Simulation summary

Q: What does MACE-MPA-0 (machine-learned potential) give for the neutral Si vacancy (V_{Si}) (6-fold site) in Ge3N8Si3 in #44 (28-atom supercell, referenced to the pure elements)?
A: The energy of formation is 9.09 eV.

Task: estimate the DFT (PBE) result for the neutral B vacancy (V_{B}) (next to 5 B and 1 C) in rhombohedral B4C (C-rich limit, 30-atom supercell) (remark: doubtful: it includes the strain energy of another functional's geometry).
Answer: energy of formation 4.25 eV

Task: estimate the PET-OMAD-S (machine-learned potential) result for the neutral Y vacancy (V_{Y}) in rock-salt AsY in #225 (Y-rich limit, 32-atom supercell).
Answer: energy of formation 6.11 eV

Task: estimate the MACE-MPA-0 (machine-learned potential) result for a neutral Cu interstitial (Cu_{i}) in La3O6Y in #156 (30-atom supercell, referenced to the pure elements).
Answer: energy of formation 3.20 eV

Task: estimate the DFT-LDA result for the neutral S vacancy (V_{S}) (site 4 of 5) in Mo4S5Se3 in #156 (36-atom supercell, referenced to the pure elements) (remark: doubtful: it includes the strain energy of another functional's geometry).
Answer: energy of formation 3.58 eV

Q: What does PET-OMat-S (machine-learned potential) give for a neutral Pt-on-Mn antisite (Pt_{Mn}) in L12 MnPt3 (Mn-rich limit, 32-atom supercell)?
A: The energy of formation is 2.07 eV.

Task: estimate the PET-OMat-S (machine-learned potential) result for a neutral W vacancy (next to 6 Ge and 4 Si) in W4Ge3Si5 in Amm2 (24-atom cell, from the pure elements).
Answer: energy of formation 2.57 eV

Q: What does DFT (PBEsol) give for a neutral La interstitial in tetragonal LaOF in P4/nmm (24-atom cell, from the pure elements)?
A: The energy of formation is 4.57 eV.

Task: estimate the revPBE result for the neutral vanadium vacancy (Vac_{V}) in S2ScSi2V in #99 (24-atom supercell, referenced to the pure elements) (remark: doubtful: it includes the strain energy of another functional's geometry).
Answer: energy of formation 2.08 eV

Task: estimate the PET-OMAD-S (machine-learned potential) result for a neutral Au vacancy (site 2 of 3) in AgCuAu3Sn3 in Pm (32-atom cell, from the pure elements).
Answer: energy of formation 0.56 eV

Q: What does PET-OMat-S (machine-learned potential) give for a neutral P vacancy (8-fold site) in WP2 in C2/m (36-atom cell, P-rich)?
A: The energy of formation is 1.78 eV.

Q: What does PET-OMAD-S+D3(BJ) (machine-learned potential) give for a neutral Li interstitial (Li_{i}) in SSe3W2 in #156 (24-atom supercell, referenced to the pure elements)?
A: The energy of formation is -1.00 eV.

Task: estimate the PET-OMAD-S+D3(BJ) (machine-learned potential) result for the neutral S vacancy (V_{S}) (site 1 of 2) in S3Si2Te in #5 (36-atom supercell, referenced to the pure elements) (remark: doubtful: it relaxed to a cell whose proportions differ from the given one's by over 8%).
Answer: energy of formation 2.28 eV

Q: What does SevenNet-0 (machine-learned potential) give for the neutral O vacancy (V_{O}) in rhombohedral perovskite AlLaO3 (40-atom supercell, referenced to the pure elements)?
A: The energy of formation is 7.14 eV.

Q: What does DFT-LDA give for neutral interstitial Si (Si_{i}) in Ge3Si3Sn2 in #6 (32-atom supercell, referenced to the pure elements) (remark: doubtful: it includes the strain energy of another functional's geometry)?
A: The energy of formation is 2.08 eV.

Task: estimate the SevenNet-0 (machine-learned potential) result for the neutral W vacancy (V_{W}) in TiW in #221 (W-rich limit, 32-atom supercell).
Answer: energy of formation 2.59 eV

Task: estimate the SevenNet-l3i5 (machine-learned potential) result for a neutral In vacancy (site 2 of 2) in In3GaAl2Sb6 in P-4m2 (24-atom cell, from the pure elements).
Answer: energy of formation 1.39 eV

Q: What does DFT (PBEsol) give for a neutral Ga-on-In antisite in InGaAlSb3 in Imm2 (30-atom cell, from the pure elements)?
A: The energy of formation is -0.11 eV.

Q: What does PBE+D3 give for a neutral S vacancy (site 3 of 3) in Zn2SSe in P3m1 (36-atom cell, from the pure elements) (remark: doubtful: it includes the strain energy of another functional's geometry)?
A: The energy of formation is 3.94 eV.

Task: estimate the PW91 result for the neutral O vacancy (V_{O}) in α-cristobalite O2Si in #92 (O-rich limit, 24-atom supercell) (remark: doubtful: it includes the strain energy of another functional's geometry).
Answer: energy of formation 4.79 eV

Task: estimate the PET-OMat-S (machine-learned potential) result for a neutral Ti-on-Ni antisite (Ti_{Ni}) in CoNiSi6Ti in #156 (36-atom supercell, referenced to the pure elements).
Answer: energy of formation 2.27 eV

Task: estimate the DFT (PBEsol) result for the neutral Pb vacancy (V_{Pb}) in CdPbSeTe in #160 (28-atom supercell, referenced to the pure elements).
Answer: energy of formation 1.55 eV

Task: estimate the PET-OMat-S (machine-learned potential) result for the neutral Ge vacancy (V_{Ge}) in GeSi in #156 (Si-rich limit, 36-atom supercell).
Answer: energy of formation 3.54 eV

Task: estimate the DFT (PBEsol) result for the neutral H vacancy (V_{H}) in a sheet of GeH (Ge-rich limit, 36-atom supercell) (remark: doubtful).
Answer: energy of formation 1.36 eV